* scheelite CaWO₄: PBE+U incompressibility 72 GPa [expt.: bulk modulus = 76.5 GPa (scheelite, single crystal, 298 K, adiabatic)]
* BaV₆O₁₁ (space group P6₃/mmc, hexagonal): DFT (PBEsol) incompressibility 198 GPa
* spinel-type K₂Cd(CN)₄: vdW-DF3-opt2 incompressibility 18 GPa
* spinel ZnGa2O4 (space group Fd-3m): PET-MAD, Reuss's bound at 300 K, on a structure that the potential relaxed and DFT didn't incompressibility 183 GPa [expt.: bulk modulus = 233 GPa (spinel)]